At the HSE06 hybrid DFT level, ThGe$_2$O$_6$ (space group C2/m) shows an atomic volume of 12.3 Å^3/atom. According to r²SCAN+rVV10, MoBr3 (space group P-62m) has a mass density of 4.91 g cm⁻³ and an E$_{coh}$ of 3.35 eV per atom. When MoBr3 (hexagonal, P63/mcm) is measured, the density is 4.89 g/cm³ (298 K). At the r²SCAN linear response level, the Lu-Fe-Co compound Lu$_2$Fe$_3$Co (space group R-3m) (transition: Curie) shows a Weiss temperature from linear-response exchange parameters of 1758 K, an energy width of the spin-wave dispersion from a linear-response (LR) calculation of 1058 meV and a spin stiffness D from linear-response theory of 775 meV Å². According to HSE06 hybrid DFT, FeBeSi (space group Fdd2) has a calculated direct band gap of 1.63 eV. According to r²SCAN+rVV10, rubidium copper chloride (RbCuCl$_4$) (space group C2/c) has a formation energy from the elements of -1.22 eV per atom. According to r2SCAN meta-GGA, cubic Th3P4-type Ti$_3$N$_4$ has an atomic volume of 9.1 Å^3/atom. According to HSE06 hybrid DFT, sodium cobalt oxide (NaCoO$_2$) (space group Fd-3m) has a calculated bandgap of 4.18 eV. At the r²SCAN+U level, manganese chloride (MnCl$_2$) (space group I-42d) shows an atomic volume of 28.2 Å^3/atom. At the r²SCAN+D4 level, BiSb$_3$S$_6$ (space group Pmc2$_1$) shows a formation energy from the elements of -0.35 eV per atom. According to r²SCAN+U, lithium cobalt chromium oxide (LiCoCrO$_4$) (space group Imma) has a calculated direct band gap of 0.91 eV. At the r²SCAN+U level, pyroxmangite (MnSiO$_3$) shows a calculated bandgap of 3.08 eV. At the r2SCAN meta-GGA level, the Y-Ni-Pb compound Y$_6$Ni$_2$Pb (space group Immm) shows a mass density of 6.05 g cm⁻³, an energy above the convex hull of competing phases of 37 meV atom⁻¹, an E$_{coh}$ of 4.46 eV per atom and a N(E$_F$) of 0.72 per eV per atom.